First-principles data

Q: What does HSE06 hybrid DFT give for Ga substituting for Ge or Si at the Ge/Si(001) heterointerface (1.69×10¹⁴ per cm²)?
A: The impurity energy at the interface relative to the Si interior is -0.58 eV, the impurity energy at the interface relative to the Ge interior is 0.11 eV and the partitioning energy (bulk Ge minus bulk Si) is -0.70 eV.

Task: estimate the HSE06 hybrid DFT result for tetragonal AgGaS2(103) on top of tetragonal AgGaSe2(103) (remark: not checked against measurements).
Answer: valence band step from the substrate to the film -0.46 eV and conduction band step from the substrate to the film 0.42 eV

Q: What does r2SCAN+rVV10 give for cubic HfO2(111) with a tetragonal MoSi2(001) overlayer?
A: The closest atomic contact across the interface is 1.69 Å and the potential step due to the interface dipole is 0.43 eV.

Task: estimate the r2SCAN+rVV10 result for rhombohedral GaF3(01-12) with an orthorhombic MgSiN2(010) overlayer.
Answer: interfacial work of separation 2.11 J/m^2, closest atomic contact across the interface 1.73 Å and potential step due to the interface dipole -2.60 eV

Task: estimate the r2SCAN+rVV10 result for R-3m Sb(0001) on P63/mmc InGaO3(0001) (remark: this method failed a lab check: work of separation).
Answer: interfacial work of separation 0.33 J/m^2

Task: estimate the r2SCAN with HSE06 band edges result for the α-Ga2O3(11-20)–Ti interface (remark: this method failed its lab check).
Answer: electron barrier height 0.40 eV and hole barrier height 4.22 eV

Task: estimate the r2SCAN with HSE06 band edges result for the AlGaN2(000-1)–TiRu interface (remark: this method failed its lab check).
Answer: electron barrier height 1.66 eV and hole barrier height 2.52 eV

Task: estimate the r2SCAN+rVV10 result for P63mc AlN(11-20) on Pnma LaCrO3(110).
Answer: interfacial work of separation 2.18 J/m^2, closest atomic contact across the interface 1.79 Å and potential step due to the interface dipole 1.56 eV